Computed values

crystal  system  method  remark  ionisation energy (from the bulk band edge, mean of both faces) [eV]
free-standing (100) slab of polar orthorhombic (Pca21) ZrO2 with 8 cation layers  polar axis: c, surface substitution: one O by 2 F, substitutions per face: 2, cell area: 26 Å²  HSE06 on r2SCAN+rVV10 geometries  this method missed its lab check; the k-mesh can miss a band edge  10.26
freestanding (110)-oriented monoclinic HfO2 (P21/c) thin film with a thickness of 8 cation layers  pristine surfaces, ε_biaxial = +1.5%  HSE06 on r2SCAN+rVV10 geometries  this method missed its lab check; the k-mesh can miss a band edge  6.80